Crystal	Case	Theory	Remark	Result
added carbon atom in amorphous Ta$_{50}$Si$_{20}$N$_{30}$	one cell, most favorable site, Ta–2.11/2.11/2.19/2.25/2.43/2.44 Å	r2SCAN	a learned potential made the glass	C vibrational frequency (frozen host, lowest of three modes) 413 cm⁻¹; frozen-host C vibrational frequency ν$_{2}$ (second of three in ascending order) 567 cm⁻¹; C vib. freq. (highest of 3, fixed host) 728 cm⁻¹
reaction 1/2 [Cu(Me-amd)]2(g) → Cu(s) + CH3NCCH2(g) + HCN(g) + 3/2 H2(g)	Me-amd: N,N'-dimethylacetamidinate	r2SCAN+rVV10//rev-vdW-DF2	this method missed its lab check, putting depositions too far uphill	electronic reaction energy ΔE$_{r}$ 3.26 eV; ΔG at 200 °C with each gas at 1 bar 0.59 eV; ΔG at 300 °C with each gas at 1 bar 0.14 eV; ΔG at 400 °C with each gas at 1 bar -0.32 eV
uncovered (110) face of tungsten	N atom (in C12H30MoN4; bonded to 2 C and Mo, and to W of the surface) of reacted Mo(NtBu)2(NMe2)2 (split into C10H24MoN3 (on W) and C2H6N (on W)), 0.67 nm⁻² coverage	r2SCAN+rVV10	other products may be lower	nitrogen–carbon bond length 1.46 Å; nitrogen–molybdenum bond length 2.59 Å; d(N–W_surf) 2.13 Å; height along the surface normal, measured from the adsorbate-free slab's topmost heavy atom 2.3 Å
H_i close to the Ge(001)–Al$_{2}$O$_{3}$ boundary	0.5 Å into the amorphous Al2O3 from interface 2, the lower (001) face of Ge against Al2O3, bonded to 1 O at charge +1, bonded to 1 O at charge -1	HSE06	one site in one model	total spin moment in charge state 0 1 Bohr magnetons; minimum bond length at the H atom (H–Ge bond), charge state 0 1.512 Å; IAO charge on the hydrogen atom (q = 0) -0.04 e; max. Hirshfeld spin per atom (Ge, q = 0) 0.42 Bohr magnetons
amorphous oxide of In and Ga in the atomic ratio 1:5	O atom (bonded to 2 In and 1 Ga; to 1 In and 2 Ga without the defect; 2.45 Å from the defect) at interstitial H (charge -1; as H on metal; nearest metals Ga at 1.5 Å, In at 2.5 Å, Ga at 2.8 Å, Ga at 2.9 Å and Ga at 3.2 Å)	HSE06 on r2SCAN geometries	such values missed their lab check; a learned potential made the glass; usually not the lowest form at this charge	¹⁷O NMR quadrupolar coupling parameter C_Q 5.94 MHz
bare Ru(0001)	surface Ru atom (bonded to 9 Ru, and to Cl and Hf of the adsorbate; level with the adsorbate-free surface's top heavy atom) beside intact adsorbed HfCp2Cl2, coverage 0.99 per nm²	r2SCAN on r2SCAN+rVV10 geometries	partly dissociated, with a bond stretched by over 18%	Q$_{Bader}$ of Ru (ground state) 0.04 e; Bader atomic charge q(Ru) in the core-hole final state, hole charge counted -0.23 e
Nb-for-Si substitution at one site 5.4 Å below the Si-terminated C49-TiSi$_{2}$(021) surface	a < c < b setting	r2SCAN+rVV10 on rescaled rev-vdW-DF2 geometries	the same calculation in rev-vdW-DF2 missed its lab check on pure metals; the real surface would probably be partly covered by its own adatoms	E$_{sub}$ (Nb replacing Si, solid Nb and Si as references) 1.21 eV
the aqueous equilibrium [V(H2O)6]³⁺ + C2H6O7P2²⁻ ⇌ [V(C2H6O7P2)(H2O)4]⁺ + 2 H2O	ligand, in any protonation state: 1-hydroxyethane-1,1-diphosphonate	r2SCAN-D4/SMD//B3LYP-D4 with no outer waters	the same calculation in ωB97M-V/SMD missed its lab check; the method's mean absolute error on like measurements is 10.1 log units	log stability constant (log₁₀ K) at 25 °C 26.4